First-principles data

Formula, Theory, Remark, Result
LaPt5 on AlGaN2(000-1), r²SCAN, -, interfacial energy σ 1.28 J/m2
ZrRu2 on α-Ga2O3(0001), r²SCAN with HSE06 band edges, this method failed its lab check, φ_Bn 0.72 eV; φ_Bp 3.91 eV
CuGaTe₂(110) (I4̄2d)/CuInSe₂(110) (I4̄2d) interface, HSE06, this method missed its lab check, CBM of the film relative to the substrate 1.02 eV
a-La₀.₉Mg₀.₁O₁.₄₅/GaN heterojunction, r²SCAN with hybrid band edges, a learned potential made the glass; this method failed a lab check: barrier for electrons, CBO (insulator relative to the semiconductor) 1.799 eV
AlSb/In₀.₅₆₂₅Ga₀.₄₃₇₅As₀.₁₂₅Sb₀.₈₇₅ on a (001) GaSb substrate, HSE06 + spin-orbit coupling, -, CBM of the second layer relative to the first layer -0.738 eV; VBM of the first layer relative to the second layer -0.503 eV; calculated band gap E_g of the first layer 1.456 eV; calculated band gap E_g of the second layer 0.215 eV
In(101) bonded to RuSi(110) (caesium chloride type), r²SCAN+rVV10, -, interfacial cleavage energy 1.68 J/m2; work of adhesion W_ad (at most 2γ_metal) 1.03 J/m2; wetting angle θ 0 °; equilibrium interfacial distance d_0 2.46 Å
Fddd Sc2Se3(001) on Fd-3m Bi2Sn2O7(110), r²SCAN+rVV10, -, work of separation (WoS) 0.75 J/m2; shortest nearest-neighbor distance across the interface 1.99 Å; interfacial dipole energy 0.50 eV
amorphous Pr0.6Ge0.4O1.7 on GaN, dielectric-dependent PBE0, a learned potential made the glass; 4f levels left out, calculated forbidden gap width of the dielectric 5.499 eV
CdSe(0001̄) contacted by Sc₃Si₅, r²SCAN, -, interfacial energy σ -0.51 J/m2
Ge/GaP₀.₁₂₅As₀.₈₇₅ on a (110) Ge substrate, HSE06 + spin-orbit coupling, -, VBM of the first layer relative to the second layer 0.617 eV; calculated band gap E_g of the first layer 0.716 eV; calculated band gap E_g of the second layer 1.388 eV
Ti₂GaN(0001) (P6₃/mmc) on HoTl(111) (Pm3̄m), r²SCAN+rVV10, -, work of separation (WoS) 2.90 J/m2; shortest nearest-neighbor distance across the interface 2.90 Å; work function of the film minus that of the substrate 0.70 eV
GaAs(110) (F4̄3m) on CuInS₂(110) (I4̄2d), r²SCAN+rVV10, -, interfacial separation energy per unit area 1.46 J/m2; distance between the closest film and substrate atoms 2.34 Å; dipole at the interface -0.12 eV
1L-SbI₃/1L-SnS, HSE06 with r²SCAN's spin-orbit shift, -, calculated band gap E_g of the bottom layer 2.126 eV; calculated band gap E_g of the top layer 2.416 eV
MgMoO₄(110) (C2/m)/BaO₂(110) (I4/mmm) interface, r²SCAN+rVV10 with HSE06 band edges, -, VBM of the film relative to the substrate -2.19 eV; CBM of the film relative to the substrate -0.93 eV
β-Al0.5In0.25Ga1.25O3/β-Al0.75In0.25GaO3 on β-Ga2O3(001), a dielectric-dependent hybrid + spin-orbit coupling, -, CBM of the second layer relative to the first layer 0.223 eV; calculated band gap E_g of the first layer 5.159 eV; calculated band gap E_g of the second layer 5.496 eV
amorphous Dy0.7Ge0.3O1.65 on 4H-SiC, r²SCAN, a learned potential made the glass, insulator density 6.979 g/cm³; ion-clamped dielectric constant of the insulator 3.484
Cd₀.₃₇₅Hg₀.₆₂₅S/Mg₀.₈₇₅Cd₀.₁₂₅Se on a (001) InP substrate, HSE06 + spin-orbit coupling, -, CBM of the second layer relative to the first layer 1.700 eV; VBM of the first layer relative to the second layer 0.523 eV; calculated band gap E_g of the first layer 0.926 eV; calculated band gap E_g of the second layer 3.148 eV
W on amorphous HfO2, r²SCAN with HSE06 band edges, a learned potential made the glass; doubtful, φ_Bp 3.967 eV
"GaSb(100) (F4̄3m)/InP(100) (F4̄3m) interface, lattice match 2", r²SCAN+rVV10, -, VBM of the film relative to the substrate 0.99 eV
Al₀.₆₂₅Ga₀.₃₇₅As₀.₆₂₅Sb₀.₃₇₅/InP on a (001) InP substrate, HSE06 + spin-orbit coupling, -, CBM of the second layer relative to the first layer -0.645 eV; VBM of the first layer relative to the second layer 0.489 eV; calculated band gap E_g of the first layer 1.539 eV; calculated band gap E_g of the second layer 1.384 eV
Ia-3 Mg3P2(110) on Fm-3m BaSe(100), r²SCAN+rVV10, -, work of separation (WoS) 0.59 J/m2; shortest nearest-neighbor distance across the interface 2.58 Å; interfacial dipole energy 1.22 eV
Pnma PdSi(011) on C2/c SnNb2O6(100), r²SCAN+rVV10, this method failed a lab check: work of separation, work of separation (WoS) 0.95 J/m2
HgCdTe₂(100) (P4̄m2) [zincblende (110)]/HfGeTe₄(010) (Cmc2₁) interface, r²SCAN+rVV10 with HSE06 band edges, -, VBM of the film relative to the substrate -0.69 eV; CBM of the film relative to the substrate -0.91 eV
YOF(0001) (R3̄m)/GeSe(100) (Pnma) interface, r²SCAN+rVV10 with HSE06 band edges, -, VBM of the film relative to the substrate -2.43 eV; CBM of the film relative to the substrate 2.89 eV